Calculated properties

compound, space group, method, remark, surface-to-bulk band gap ratio (semilocal DFT) [%]
perovskite bismuth indate, Pna2_1, derived from a search for surface states (r²SCAN), may differ on a face or cut of like energy; a learned potential puts a cut that couldn't be used 0.13 J/m² lower, 87
Ga3ScN4, Cm, derived from a search for surface states (r²SCAN), may differ on a face or cut of like energy, 74
Cd3ZnTe4, I-42m, derived from a search for surface states (r²SCAN), -, 100
GaYN2, Pmc2_1, derived from a search for surface states (r²SCAN), -, 98
pyrochlore erbium pyrogermanate, -, derived from a search for surface states (r²SCAN), may differ on a face or cut of like energy; a learned potential puts a cut that couldn't be used 0.39 J/m² lower; 4f levels left out, 69
Hf2MgO5, Cmcm, derived from a search for surface states (r²SCAN), -, 92
AgAsO3, P-1, derived from a search for surface states (r²SCAN+rVV10), -, 95
zircon-type scandium arsenate, -, derived from a search for surface states (r²SCAN), -, 90
In2Ba3O5Cl2, I4/mmm, derived from a search for surface states (r²SCAN), -, 100
barium metaniobate (BaNb2O6), Pbam, derived from a search for surface states (r²SCAN), may differ on a face or cut of like energy, 96
AlGaAsP, R3m, derived from a search for surface states (r²SCAN), may differ on a face or cut of like energy, 81
SrO3, Aea2, derived from a search for surface states (r²SCAN), may differ on a face or cut of like energy, 98
B1 quicklime, -, derived from a search for surface states (r²SCAN), -, 83
Ho2BaO4, Pnma, derived from a search for surface states (r²SCAN), may differ on a face or cut of like energy; 4f levels left out, 85
Ga2Ag2Te3Se, C2, derived from a search for surface states (r²SCAN+rVV10), may differ on a face or cut of like energy, 100
Cd7P10, Fdd2, derived from a search for surface states (r²SCAN), -, 97
Sn2Mg2As3P, C2, derived from a search for surface states (r²SCAN+rVV10), may differ on a face or cut of like energy, 85
GeSi15, P1, derived from a search for surface states (r²SCAN), may differ on a face or cut of like energy, 0.00
InZnPTe, R3m, derived from a search for surface states (r²SCAN+rVV10), -, 97
anglesite (lead(II) sulfate), Pnma, derived from a search for surface states (r²SCAN), may differ on a face or cut of like energy, 100
Sr3Nd4O9, Cc, derived from a search for surface states (r²SCAN), 4f levels left out, 49
AgTmS2, I4_1md, derived from a search for surface states (r²SCAN), a learned potential puts a cut that couldn't be used 0.08 J/m² lower; 4f levels left out, 96
Cd2SnSiP4, I-4, derived from a search for surface states (r²SCAN), may differ on a face or cut of like energy, 70
copper barium tin selenide (BaCu2SnSe4), Ama2, derived from a search for surface states (r²SCAN), may differ on a face or cut of like energy, 0.00